{"formula": "4H-silicon carbide", "sg": "#186", "case": "point defect Hf(C), 4H structure, orientationally averaged, 1×10²⁰ neutral defects per cm³, hafnium relaxed away from the hexagonal carbon site, resembling an interstitial-vacancy complex", "xc": "HSE06 (partly with r²SCAN force constants) + T-matrix and Boltzmann transport", "remark": "the same calculation in r2SCAN missed its lab check; from a small supercell, whose images affect the defect strongly", "lattice thermal conductivity at 300 K (with only the defect's mass change) [W/(m K)]": 140, "lattice thermal conductivity at 300 K (with only the defect's force-constant change) [W/(m K)]": 177}
{"formula": "an isolated pair of neutral S and Se atoms", "case": "lowest electronic state found, relative to the separate atoms", "xc": "scalar-relativistic CCSD(T)", "remark": "not checked against measurements", "interaction energy (1.5 Å apart) [eV]": 5.837, "interaction energy (1.6 Å apart) [eV]": 1.494, "interaction energy (1.8 Å apart) [eV]": -2.656, "interaction energy (2 Å apart) [eV]": -3.700}
{"formula": "magnesium- and zirconium-codoped wurtzite AlN, with 4.17% and 4.17% of cation sites occupied, respectively", "case": "no applied stress, one SQS realization with cell contents Al44Mg2Zr2N48", "xc": "LDA", "remark": "the same calculation in r2SCAN+rVV10 missed its lab check", "electromechanical coupling kt² [%]": 10.5}
{"formula": "atomic N adsorbed on θ-TaN(0001), with a full layer of NH in the places of the next N", "case": "areal density of adsorbates: 1.12 nm⁻²", "xc": "vdW-DF2", "remark": "not checked against measurements; an idealized termination; a bond of the surface opens", "adsorption energy (negative if bound) [eV]": -3.43, "adsorption energy (against half a free N2 molecule) [eV]": 1.69}
{"formula": "gas-phase EI fragmentation YCl3(C2H4) + e⁻ → [YCl2(C2H4)]⁺ + Cl + 2e⁻", "xc": "B2GP-PLYP-D3(BJ)//ωB97X-D3(BJ)", "remark": "not checked against measurements", "thermochemical threshold energy at 0 K [eV]": 11.42}
{"formula": "β-ZrF4(100) bearing one additional ZrF4 unit", "case": "ligand transfer F* + SiHCl(CH3)2 → Cl* + SiHF(CH3)2, which hands Cl to the added Zr atom (originally bonded to 6 F), 1.54 nm² surface cell", "xc": "r²SCAN+rVV10", "Cl-Zr distance at the transition state (a bond that the reaction forms) [Å]": 2.52, "Si-F distance at the transition state (a bond that the reaction forms) [Å]": 1.96, "Si-Cl distance at the transition state (a bond that the reaction breaks) [Å]": 2.49, "F-Zr distance at the transition state (a bond that the reaction breaks) [Å]": 2.05, "lower bound on the transition state's imaginary frequency [cm-1]": 190}
{"formula": "gaseous Ni(CO)3(thf)", "case": "name: tricarbonyl(tetrahydrofuran)nickel", "xc": "r²SCAN-D4//ωB97X-D3(BJ)", "remark": "not checked against measurements; the double hybrid and the other functionals disagree", "vertical ionization energy [eV]": 7.90, "adiabatic ionization energy [eV]": 7.46}
{"formula": "gaseous LuI2", "case": "name: lutetium diiodide", "xc": "ωB97M-V without VV10//ωB97X-D3(BJ)", "dipole moment [D]": 1.82}
{"formula": "Pt(CH3)2(CO)2 adsorbed on Si-terminated PtSi(011) (axes b < a < c)", "xc": "optB88-vdW//rev-vdW-DF2", "remark": "the same calculation in rev-vdW-DF2 missed its lab check", "adsorption energy (negative if bound) [eV]": -1.43, "formation energy (against Pt(s), CH4(g), H2O(g) and H2(g)) [eV]": 4.64}
{"formula": "free-standing 2H-WS2 ML with Mn at one W site and an H atom adsorbed beside it", "xc": "r²SCAN+rVV10", "remark": "not checked against measurements", "binding energy (positive if they attract) (between neutral defects) [eV]": 1.60}
{"formula": "hydroxylated monoclinic ZrO2 (-111) surface with a bridging OH density of 4.5 nm⁻²", "case": "reaction O-H* + MoO2Cl2 → O-MoO2Cl* + HCl at a full inhibitor layer of aniline (bound by aniline + OH* → C6H6N* + H2O; 2.3 per nm²), less one molecule per cell,, 1.33 nm² supercell", "xc": "optB88-vdW//r²SCAN+rVV10", "remark": "not checked against measurements", "reaction energy (from the separated reactants to the separated products) [eV]": -0.79}
{"formula": "the reaction MoO(NH2)Cl4* + H* → MoO(NH2)Cl3* + HCl* on Mo/N-terminated β-Mo2N(001)", "xc": "harmonic transition-state theory on r²SCAN+rVV10//rev-vdW-DF2", "remark": "the same calculation in rev-vdW-DF2 missed its lab check on barriers; may include the slab's own magnetism; a much lower path may exist; only an estimate, as no saddle converged", "log10 of the forward rate constant in s⁻¹ (200 °C, per site at unit coverages)": -1.7, "log10 of the forward rate constant in s⁻¹ (300 °C, per site at unit coverages)": 1.1, "log10 of the forward rate constant in s⁻¹ (400 °C, per site at unit coverages)": 3.1}